Simulation summary

We ran r2SCAN on CuNaF4 (No. 14) and found that its volume is 12.2 Å³ per atom. When WAlO4 (No. 65) is calculated with r2SCAN+U shifted to the HSE06 gap, the calculated onset above band gap is 0.24 eV, the onset of direct absorption at 10 per μm is 3.07 eV, the direct absorption at 589 nm is 1.1 per μm and the efficiency of an ideal solar cell 0.5 μm thick by direct absorption is 12.6 %. We ran r2SCAN on Au2Ag3Ca2 (No. 12) and found that its interband ε2 (0.5 eV) is 68, its interband ε2 (0.75 eV) is 41, its interband ε2 (1 eV) is 29, its interband ε2 (1.25 eV) is 20, its interband ε2 (1.5 eV) is 14 and its interband ε2 (2 eV) is 9.2. We ran r2SCAN on CuTa4P (No. 124) and found that its nearest neighbours (Cu–Cu) is 2.51 Å, its nearest neighbours (P–P) is 2.51 Å and its nearest neighbours (Ta–P) is 2.59 Å.